wurtzite GaN (P63mc), N on Ga's site, charge -2, spin 1, about C1 symmetry, nucleus: Ga with 4 N at 1.84 to 2.01 Å, 2.79 Å from the atom with the most spin; HSE (remark: the state is in doubt; the ground state is unsure); ⁶⁹Ga nuclear quadrupole coupling eQV_zz/h -34.5 MHz; quadrupolar asymmetry parameter η<sub>Q</sub> 0.14; local spin population from Voronoi analysis 0.002 electrons; spin-up minus spin-down s occupation in the atom's PAW sphere -0.001 electrons; p-orbital spin population in the atom's PAW sphere -0.002 electrons; integrated d spin density inside the atomic PAW sphere 0.002 electrons
amorphous InZnO_x (In/Zn = 2/1), H atom (of a hydroxyl; nearest O at 0.969 and 2.12 Å; its O has Zn at 2.05 Å (which has 5 O), In at 2.20 Å (6 O)) at interstitial H (charge +1; as a hydroxyl; nearest metals Zn at 2.4 Å, In at 2.6 Å, In at 2.8 Å, In at 2.8 Å and In at 3.4 Å); HSE06 on r²SCAN geometries (remark: such values missed their lab check, which had only other elements; a learned potential made the glass; includes a lasting rearrangement of the glass); C_Q(²H) 0.295 MHz; η<sub>Q</sub> 0.02
CH<sub>3</sub>CH(CH<sub>3</sub>)OH* → CH<sub>3</sub>CH(CH<sub>3</sub>)O* + H* on Ir(111) precovered with 2.9 CH<sub>2</sub>CHCH<sub>2</sub>/nm², 1.03 nm² cell; harmonic transition-state theory on r²SCAN+rVV10//rev-vdW-DF2 (remark: the same calculation in rev-vdW-DF2 missed its lab check on clean surfaces' barriers; the layer rearranges into a higher form than its reference, and a lower one may exist; may be too fast, as any rise to the separated fragments isn't counted); log10 of the forward rate coefficient in s⁻¹ at 200 °C 8.5; log10 of the forward rate coefficient in s⁻¹ at 300 °C 9.2; log10 of the forward rate coefficient in s⁻¹ at 400 °C 9.7
reaction TaH3(NH3)Cp2* → TaH2(NH3)Cp2* + H* on N-terminated ε-TaN(10-11); harmonic transition-state theory on optB88-vdW//rev-vdW-DF2 (remark: the same calculation in rev-vdW-DF2 missed its lab check on barriers; an adsorbate's ring lies on the surface, and has nearly left its metal; a lower path, on which other bonds change too, may exist); log10 of the forward rate coefficient in s⁻¹ at 200 °C 8.8; log10 of the forward rate coefficient in s⁻¹ at 300 °C 9.6; log10 of the forward rate coefficient in s⁻¹ at 400 °C 10.1; log10 of the reverse rate constant in s⁻¹ at 300 °C, per site at unit coverages -3.3
TiB2 (P6/mmm), Zr migration by the vacancy mechanism, on Ti's site, paired with a vacancy of Ti; r²SCAN; Bader charge of Zr in the lowest-energy configuration 1.68 e; magnetic moment of the zirconium atom in the minimum-energy configuration 0 μ_B; ΔV<sub>rel</sub> (ground state) 4.1 Å^3; closest Zr-B contact in the lowest-energy structure 2.40 Å; closest Zr-Ti contact in the lowest-energy structure 3.01 Å
bare α-MoO<sub>3</sub> (010) slab, recoil ejection of O from the surface, kick along the outward normal to the O atom, which has 2 O-Mo bonds to the surface and lies 1.95 Å below the highest atom, 1.29 nm² cell at 0 K, one trajectory after a recoil of 10.34 eV; r²SCAN molecular dynamics; F<sub>restoring</sub> on O at t = 61.06 fs 0.64 eV/Å; F<sub>restoring</sub> on O at t = 82.06 fs 0.14 eV/Å; F<sub>restoring</sub> on O at t = 105.27 fs -0.06 eV/Å; F<sub>restoring</sub> on O at t = 125.55 fs -0.02 eV/Å; F<sub>restoring</sub> on O at t = 149.55 fs 0.02 eV/Å
Si<sub>2</sub>CN<sub>4</sub> (Aea2), interstitial tungsten; DD-RSH-CAM; minimum W–N interatomic distance in charge state +4 2.07 Å; minimum W–N interatomic distance in charge state +3 2.02 Å; minimum W–N interatomic distance in charge state +2 1.97 Å; minimum W–N interatomic distance in charge state +1 1.98 Å; minimum W–N interatomic distance in charge state 0 2.01 Å; minimum W–C interatomic distance in charge state -1 2.09 Å
SiH<sub>2</sub>I<sub>2</sub>* → SiHI<sub>2</sub>* + H* elementary reaction on Si-terminated MnP-type RhSi ((011) facet, axes b < a < c) with an Cl precoverage of 8.8 per nm², 1.58 nm² cell; harmonic transition-state theory on RPBE//rev-vdW-DF2 (remark: any barrier to entering the layer is left out; no saddle, and the path may rise further); common logarithm of the reaction probability per surface collision from the gas phase at 300 °C, layer blocking not included -22.0
wurtzite AlN (P63mc), O on N's site next to O on N's site, charge +1, spin 1/2, about Cs symmetry; r²SCAN on HSE06 geometries (remark: this charge is never the stable one); N↑ − N↓ summed over all Al atoms 0.57 electrons; N↑ − N↓ summed over all N atoms 0.24 electrons; N↑ − N↓ summed over all O atoms 0.19 electrons
transition state of the gas-phase oxygen transfer Rh(C2H4)2(acac) + N2O → RhO(C2H4)2(acac) + N2, singlet path; acac: acetylacetonate; ωB97X-D3(BJ) (remark: spin-contaminated); imag. freq. (abs. value) 656 cm-1; Hirshfeld partial charge summed over the first reactant's atoms 0.38 e; magnitude of the summed atomic spin populations of the first reactant 0.63
H<sub>3</sub>PO<sub>4</sub>-assisted aqueous hydrolysis of the B-N bond in the boron nitride cluster model B(NH<sub>2</sub>)(OH)-NHB(NH<sub>2</sub>)<sub>2</sub>, 3 further explicit waters, etchant at 1 mol/L, associative path; LC-ωPBE-D3(BJ)/SMD//B3LYP-D4 (remark: this method missed its lab check; the change with temperature is unreliable; probably overstates the barrier, as another protonated group would leave first); log10 of the per-bond transition state theory rate in s⁻¹ at 80 °C in 1 M etchant 6.5; log10 of the per-bond transition state theory rate in s⁻¹ at 160 °C in 1 M etchant 5.5
Zn-Ti co-doped wurtzite GaN with 8.33% Zn and 8.33% Ti on the cation sites, (0001) film at 0% biaxial strain, one quasi-random Ga40Zn4Ti4N48 cell, uniform polarization reversal through the layered hexagonal structure; HSE06 on r²SCAN+rVV10 geometries; theoretical band-gap energy (at the transition state) 2.94 eV
(K,Ta)-substituted perovskite BaTiO<sub>3</sub> with 1 K_Ba and 1 Ta_Ti in a 8-f.u. cell, one quasi-random cell, stress-free, space group Cm, pseudocubic axes a ≤ b ≤ c; r²SCAN+rVV10 (remark: not checked against measurements); cell length a 4.005 Å; b-axis length 4.005 Å; c lattice parameter 4.009 Å; formula-unit volume 64.30 Å^3; average cation–anion–cation bond angle between linked octahedra 172.9 degrees; greatest deviation of any interaxial angle from 90° 0.2 degrees
monoclinic HfO<sub>2</sub>(010) film with W(110) top and bottom electrodes and 5.6 × 10¹⁴ cm⁻² of extra oxygen, O atom (bonded to 1 W at 1.96 Å and 2 Hf at 2.04 to 2.36 Å; 2.4 Å from the defect's centre; 2.2 Å into the monoclinic HfO2(010) from the electrode's outer plane) at interstitial O (1.3 Å outside the electrode's outer plane) in a stack; PBEsol ΔSCF on r²SCAN geometries (remark: atoms' shifts narrowly missed their lab check; one small model of the interface; the shift's zero is unsure by a few tenths of an eV); oxygen 1s core-electron binding energy relative to its average between 3 and 5.5 Å from the metal in defect-free monoclinic HfO<sub>2</sub>(010) -0.88 eV; O 1s initial-state BE shift relative to the average for atoms between 3 and 5.5 Å from the metal in pristine monoclinic HfO<sub>2</sub>(010) -0.30 eV; O 1s core-level shift due to final-state effects, taking as reference the mean line 3 to 5.5 Å from the metal in the defect-free monoclinic HfO<sub>2</sub>(010) film -0.58 eV
product complex of the gas-phase protolysis RuCp2 + CH3CH2OH → Ru(CH3CH2O)Cp + CpH, singlet; ωB97M-V//ωB97X-D3(BJ) (remark: not checked against measurements); relative enthalpy at 298 K (vs. separated reactants) 149.3 kJ/mol
low-cristobalite SiO<sub>2</sub>(101) (single-silanol coverage: 4.9 nm⁻²), band of the antisymmetric Al-O stretch of OH bonded to Al (mixed with the bend of OH bonded to Si; one mode per cell) at the reacting site before the step Al-O-H* + Hf(NMe2)4 → Al-O-Hf(NMe2)3* + HNMe2 (earlier: AlMe3 monomer binds at O-H and loses Me as CH4, then H2O replaces the grafted group's Me with OH, releasing CH4 (twice)), 1.6 nm² cell; r²SCAN+rVV10; avg. bond length (stretching bonds) 1.723 Å; longitudinal Cartesian force constant between the bonded atoms 20.6 eV/Å²; fraction of the band's vibrational character from the assigned motion 53 %
zinc-blende ZnS (F-43m), interstitial gold, in the lowest form on its migration path; HSE (remark: not checked against measurements); minimum principal component of the elastic dipole tensor, charge state +1, Fermi level at the valence band maximum (positive for expansion) 11.7 eV; intermediate principal component of the defect elastic dipole in charge state +1, Fermi energy at the valence-band maximum, positive for a defect that expands the host 13.7 eV; largest principal elastic dipole component, q = +1, Fermi level referenced to and set at the VBM (positive sign for lattice dilation) 16.1 eV
La at the Σ9 (221)[1-10] symmetric tilt grain boundary in bcc Mo, one solute atom per 0.89 nm²; GGA-PBEsol (remark: the same calculation in r2SCAN missed its lab check); segregation energy at the preferred site with respect to the substitutional position in bulk Mo (negative = exothermic) -3.03 eV
A-type La<sub>2</sub>O<sub>3</sub>, vacant oxygen site complexed with substitutional fluorine on the oxygen site, charge -2, spin 3/2, on the O site with 6 La at a mean 2.73 Å and the O site with 4 La at a mean 2.39 Å, about Cs symmetry, nucleus: La with 6 O at 2.40 to 3.05 Å, 3.76 Å from the atom with the most spin; DD-PBE0 on HSE06 geometries (remark: hardly checked against measurements for such a metal; the ground state is unsure; the orbital term is left out, and may be large; the isotropic part lacks core polarization); isotropic hyperfine constant a<sub>iso</sub> of ¹³⁹La 31.6 MHz; ¹³⁹La dipolar hyperfine term A<sub>dip</sub> (A∥ = A<sub>iso</sub> + 2A_dip) -2.61 MHz
RuTi (Pm-3m), substitutional calcium on the ruthenium site, rich limits set by the pure elements or spontaneous vacancies, ignoring other compounds; RPBE on r²SCAN geometries (remark: not checked against measurements; may not be converged with the cell's size); solution energy of Ca under Ru-rich conditions, relative to bulk Ca 4.60 eV; solution energy of Ca under Ti-rich conditions, relative to bulk Ca 3.12 eV
monoclinic HfO2 (P21/c), F on O's site next to Ti on Hf's site, charge 0, spin 1/2, on the O site with 3 Hf at a mean 2.08 Å, about C1 symmetry, nucleus: O with 1 Ti at 2.10 Å and 3 Hf at 2.13 to 2.23 Å, 2.1 Å from the atom with the most spin; PBEsol on HSE06 geometries; ¹⁷O A<sub>iso</sub> 3.46 MHz; axial component of the ¹⁷O hyperfine tensor, (A∥ − A<sub>iso</sub>)/2 -2.42 MHz; eQV_zz/h at the ¹⁷O nucleus -1.12 MHz; local spin population from Voronoi analysis 0.018 electrons
free-standing GeO<sub>2</sub>(001) (α-PbO<sub>2</sub>-type parent phase, Pbcn, No. 60, thickness of 6 cation layers), indexed on a 4.3 × 5.3 × 4.8 Å cell, 2×1 cell, with 2 HF taken up on each face per 46 Å² cell; r²SCAN+rVV10 (remark: not checked against measurements); surface energy γ (mean of both faces, relative to the crystal and free HF at 0 K) 0.48 J/m^2; formation energy from bulk rutile (P42/mnm) and free HF molecules at 0 K 214.8 meV per cation; bulk transformation energy from rutile (P42/mnm) to the polymorph from which the slab was cut 99.7 meV per cation; mean HF uptake energy per molecule, relative to the adsorbate-free film (negative if downhill) -1.777 eV
amorphous GaZnO_x (Ga/Zn = 5/1), O atom (bonded to 3 Ga; 3.00 Å from the defect) at an O vacancy with one H 2.4 Å away (charge -1; as H on metal; the missing O was bonded to 3 Ga; the metals nearest to the vacant site are Ga at 1.5 Å, Ga at 1.7 Å, Ga at 2.1 Å, Ga at 3.1 Å and Zn at 3.4 Å); HSE06 on r²SCAN geometries (remark: such values missed their lab check; a learned potential made the glass; metals trap two of the electrons); oxygen-17 quadrupolar coupling C_Q 5.36 MHz
Cu-for-Al substitution at the Σ5 (210)[001] symmetric tilt grain boundary in RuAl of CsCl type, substituting for Al 0.2 Å from the boundary plane, one solute atom per 1.19 nm²; r²SCAN (remark: not checked against measurements); solute binding energy relative to a substitutional site in bulk RuAl, negative if bound -0.14 eV